Simulation summary

Sc3Ni2Ga (space group P4/mmm, #123) by GGA-PBEsol → elastic constant C33 152.7 GPa, elastic constant C44 59.65 GPa, Poisson's ratio from the Hill-averaged bulk and shear moduli 0.289, longitudinal acoustic velocity (polycrystalline average) 5.670 km s⁻¹, polycrystalline shear wave velocity 3.089 km s⁻¹, Debye temperature from elastic wave velocities 405.2 K
Ta2GaC (space group R3m), Zn substituting for Ga, 14.3% Zn by r2SCAN meta-GGA → lattice parameter a 3.087 Å, c 20.64 Å, mean distance between the dopant and its 13 nearest neighbours 2.977 Å, atomic volume change ΔΩ/Ω0 0.130 %